Calculated properties

1. CoGe2Al6 (space group P-62m): GGA-PBEsol average volume per atom 16 Å3/atom